Computed values

1. aqueous reaction with reactants SiH3(CH3) and HF and products SiH2F(CH3) and H2, undissociated molecules at 1 mol/L in pure water, no explicit solvent: r2SCAN-D4/SMD//B3LYP-D4 (remark: checked against only a few measurements; the continuum hydrates HF too weakly) Gibbs free energy of reaction at 25 °C -107.4 kJ mol⁻¹
2. aqueous reaction with reactants HOCl and Si(OH)2(SiH3)2 and products HCl and Si(OH)2(SiH3)(OSiH3), undissociated molecules at 1 mol/L in pure water, no explicit solvent: DLPNO-CCSD(T)/CBS//B3LYP-D4 plus ωB97M-V/SMD solvation (remark: checked against only a few measurements) Gibbs free energy of reaction at 25 °C -465.5 kJ mol⁻¹
3. aqueous reaction HF + H16GeO2Si9 (SMILES [OH][Ge]1([OH])[SiH]2[SiH2][SiH]3[SiH2][SiH]([SiH2]2)[SiH2][SiH]1[SiH2]3) → H17FGeO2Si9 (SMILES [OH][Ge]([OH])([F])[SiH]1[SiH2][SiH]2[SiH2][SiH2][SiH2][SiH]([SiH2]2)[SiH2]1), undissociated molecules at 1 mol/L in pure water, no explicit solvent: ωB97M-V/C-PCM//B3LYP-D4 (remark: checked against only a few measurements) Gibbs free energy of reaction at 25 °C -28.5 kJ mol⁻¹
4. the aqueous reaction HCl + Ge(OH)3(NHGeF3) → GeF3Cl + Ge(OH)3(NH2), undissociated molecules at 1 mol/L in pure water, no explicit solvent: PBE0-D3(BJ)/SMD//B3LYP-D4 (remark: checked against only a few measurements) Gibbs free energy of reaction at 25 °C -19.0 kJ mol⁻¹
5. aqueous reaction H3PO4 + Zn(OH)(SH)(H2O)2 → Zn(OH)(OP(O)(OH)2)(H2O)2 + H2S, undissociated molecules at 1 mol/L in pure water, no explicit solvent: LC-ωPBE-D3(BJ)/SMD//B3LYP-D4 (remark: checked against only a few measurements) Gibbs free energy of reaction at 25 °C -27.0 kJ mol⁻¹
6. aqueous reaction with reactants SiHF2(SiH3) and S(O)2(OH)(OOH) and products H2SO4 and SiF2(OH)(SiH3), undissociated molecules at 1 mol/L in pure water, no explicit solvent: LC-ωPBE-D3(BJ)/SMD//B3LYP-D4 (remark: checked against only a few measurements) Gibbs free energy of reaction at 25 °C -480.9 kJ mol⁻¹
7. aqueous reaction with reactants Br2 and Cd(OH)(SeH)(H2O)2 and products CdBr(OH)(H2O)2 and SeHBr, undissociated molecules at 1 mol/L in pure water, no explicit solvent: LC-ωPBE-D3(BJ)/SMD//B3LYP-D4 (remark: checked against only a few measurements) Gibbs free energy of reaction at 25 °C -113.0 kJ mol⁻¹
8. aqueous reaction with reactants H2O2 and Al(OH)2(AsH2)(H2O) and products H2O and Al(OH)2(OAsH2)(H2O), undissociated molecules at 1 mol/L in pure water, no explicit solvent: ωB97M-V/SMD//B3LYP-D4 (remark: checked against only a few measurements) Gibbs free energy of reaction at 25 °C -395.7 kJ mol⁻¹, electronic reaction energy -407.7 kJ mol⁻¹
9. aqueous reaction with reactants NH2OH and SiH3(GeH3) and products SiH2(GeH3)(ONH2) and H2, undissociated molecules at 1 mol/L in pure water, no explicit solvent: r2SCAN-D4/SMD//B3LYP-D4 (remark: checked against only a few measurements) Gibbs free energy of reaction at 25 °C -44.9 kJ mol⁻¹
10. the aqueous reaction Br2 + Se(GeH3)(GeH2OH) → SeBr(GeH3) + GeH2Br(OH), undissociated molecules at 1 mol/L in pure water, no explicit solvent: DLPNO-CCSD(T)/CBS//B3LYP-D4 plus ωB97M-V/SMD solvation (remark: checked against only a few measurements) Gibbs free energy of reaction at 25 °C -98.6 kJ mol⁻¹
11. the aqueous reaction CH3COOH + SiF(OSiH3)3 → SiF(OSiH3)2(OC(O)(CH3)) + SiH3(OH), undissociated molecules at 1 mol/L in pure water, no explicit solvent: r2SCAN-D4/SMD//B3LYP-D4 (remark: checked against only a few measurements) Gibbs free energy of reaction at 25 °C 30.5 kJ mol⁻¹
12. aqueous reaction HF + SiF3(C(SiH3)3) → SiF4 + SiH3(CH(SiH3)2), undissociated molecules at 1 mol/L in pure water, no explicit solvent: ωB97M-V/C-PCM//B3LYP-D4 (remark: checked against only a few measurements) Gibbs free energy of reaction at 25 °C -95.2 kJ mol⁻¹